Computed values

| crystal | space group | method | remark | energy of mixing ΔE_mix (reference states: Hf2ZrSe4Te2 and Ti2ZrSe4Te2, both in space group C2/m) [meV/atom] |
|---|---|---|---|---|
| HfTiZrSe4Te2 | Cm | PET-OMat-S (machine-learned potential) | doubtful: it includes the strain energy of another functional's geometry | 4.692 |